## InGaZnO4 (amorphous, quench rate = 3 K/ps), O atom (bonded to 1 In, 1 Ga and 2 Zn at 1.88 to 2.29 Å), quenched, defect-free, sample ID 5
HSE06 on r2SCAN geometries results
remark: such values missed their lab check; a learned potential made the glass
NQCC C_Q for ¹⁷O: -2.39 MHz